Computed values

We ran HSE06 on a neutral Ti-on-Mg antisite in Mg2TiSn (space group P4/mmm) (32-atom cell) and found that its mean density of states in a window of roughly ±0.4 eV centred on EF is 0.451 states/eV per atom.
We ran PBEsol on AgCu2GaS4 (space group Fmm2) and found that its mean density of states in a window of roughly ±0.4 eV centred on EF is 0.585 states/eV per atom.
When Na substituting for Ir in Ca5Ir3O12 (space group P-62m) (1 in 6) is calculated with PBEsol, the mean density of states in a window of roughly ±0.4 eV centred on EF is 0.572 states/eV per atom.
We ran HSE06 on the point defect Sb(Sn) (9-fold site) in Ca3Ni2Sn4 (space group C2/m) (1/16 substitution) and found that its mean density of states in a window of roughly ±0.4 eV centred on EF is 0.374 states/eV per atom.